DFT results

- gas-phase reaction GeH2I2 → GeHI2 + H: PBE0-D3(BJ) Ge-L bond length in the reactant (L = leaving ligand, bound through H) 1.522 Å, total Wiberg-Mayer bond order to the leaving ligand 0.92, relaxed bond stiffness (inverse compliance) of the bond being cleaved 275 N/m, Bader fragment charge of the leaving ligand before dissociation -0.29 e, De to unrelaxed fragments 323 kJ mol⁻¹
- gas-phase reaction GeH3(NMe2) → GeH2(NMe2) + H: PBE0-D3(BJ) Ge-L bond length in the reactant (L = leaving ligand, bound through H) 1.542 Å, total Wiberg-Mayer bond order to the leaving ligand 0.91, relaxed bond stiffness (inverse compliance) of the bond being cleaved 250 N/m, Bader fragment charge of the leaving ligand before dissociation -0.37 e, De to unrelaxed fragments 338 kJ mol⁻¹
- gas-phase reaction GeH3(OtBu) → GeH2(OtBu) + H: PBE0-D3(BJ) Ge-L bond length in the reactant (L = leaving ligand, bound through H) 1.533 Å, total Wiberg-Mayer bond order to the leaving ligand 0.92, relaxed bond stiffness (inverse compliance) of the bond being cleaved 262 N/m, Bader fragment charge of the leaving ligand before dissociation -0.36 e, De to unrelaxed fragments 350 kJ mol⁻¹
- gas-phase reaction GeH(NMe2)3 → Ge(NMe2)3 + H: PBE0-D3(BJ) Ge-L bond length in the reactant (L = leaving ligand, bound through H) 1.536 Å, total Wiberg-Mayer bond order to the leaving ligand 0.87, relaxed bond stiffness (inverse compliance) of the bond being cleaved 258 N/m, Bader fragment charge of the leaving ligand before dissociation -0.37 e, De to unrelaxed fragments 355 kJ mol⁻¹